[rev-vdW-DF2//r²SCAN+rVV10] SF6 on an amorphous SiO2 film surface with [OH] = 4.1 nm⁻², intact molecule, surface coverage 0.69 nm^-2 (remark: the same calculation in r2SCAN+rVV10 missed its lab check; one small patch, and a learned potential made the glass; the surface is metastable, as it has a lower form): binding energy to the surface (negative if bound) = -0.32 eV